Simulation summary

Compound	Space group	Method	Formation energy per atom [eV per atom]
CuPdSr	Imma, #74	r²SCAN	-0.36
Ba4GeAs4	P42/nmc	r2SCAN+rVV10	-1.18
In3PtMg12	P4/mmm, #123	r²SCAN	-0.20
Au3NiHf2	P4mm, #99	r²SCAN	-0.59
Pd3Pt4In	C2/m	r²SCAN	-0.24
Sr3In2Sn4	C2/m	r²SCAN	-0.59
MnPt5Cu2	I4/mmm	r²SCAN	-0.33
Ba4AgF10	R-3m	r²SCAN	-3.56